## monoclinic HfO2 (P21/c), interstitial Au
r2SCAN results
remark: this charge state isn't settled
nearest-neighbour Au–O distance, charge state -2: 2.32 angstrom
nearest-neighbour Au–O distance, charge state -3: 2.33 angstrom

## quartz (silicon dioxide) (P3$_{2}$21), gold on the silicon site ($\mathrm{Au_{Si}}$)
HSE06 results
remark: this charge state isn't settled
nearest-neighbour Au–O distance, charge state +2: 1.92 angstrom
displacement of Au from the lattice site in charge state +2: 1.70 angstrom
nearest-neighbour Au–O distance, charge state 0: 1.92 angstrom
displacement of Au from the lattice site in charge state 0: 0.20 angstrom
nearest-neighbour Au–O distance, charge state -1: 1.94 angstrom
displacement of Au from the lattice site in charge state -1: 0.11 angstrom

## rhombohedral IGZO (R3m), gold on the indium site ($\mathrm{Au_{In}}$)
r2SCAN results
nearest-neighbour Au–O distance, charge state -1: 2.21 angstrom
displacement of Au from the lattice site in charge state -1: 0.05 angstrom